Simulation summary

Pb5GeO8 (P-1, triclinic), -2% (001) biaxial strain / HSE06 hybrid DFT / computed smallest direct gap 3.539 eV
GaAl2YN4 (Cmmm, orthorhombic) / HSE06 hybrid DFT / computed smallest direct gap 3.494 eV / hole effective mass mh* harmonically averaged over directions 0.582 mₑ
AlCdCsP2 (C2/m, monoclinic) / SCAN / computed smallest direct gap 1.414 eV
C34H24O2 (C2/c, monoclinic) / RS-DDH+SOC / computed smallest direct gap 2.239 eV